Computed values

A suspended (001)-oriented film, 1.17 nm in thickness, of tantalum monoarsenide (TaAs) [I41md] (8 atomic layers, unlike faces with the top one Ta-terminated, with 8.4 F atoms/nm² adsorbed in an ordered layer on the top face) was studied in r²SCAN, where its z(F) − z(highest film atom) equals 1.87 Å and its smallest F adatom–Ta nearest-neighbour separation equals 1.87 Å.

Within r²SCAN, a free-standing 0.65 nm thick (11-20) film of MoP [P-6m2] (4 atomic layers, with 5.6 F atoms/nm² adsorbed in an ordered layer on the top face) is found to have a z(F) − z(highest film atom) of 1.54 Å and a smallest F adatom–Mo nearest-neighbour separation of 1.88 Å.

A suspended (0001)-oriented film, 2.99 nm in thickness, of ruthenium metal (Ru) [P63/mmc] (14 atomic layers, with 7.9 F atoms/nm² adsorbed in an ordered layer on the top face) was studied in r²SCAN, where its z(F) − z(highest film atom) equals 1.66 Å and its smallest F adatom–Ru nearest-neighbour separation equals 2.10 Å.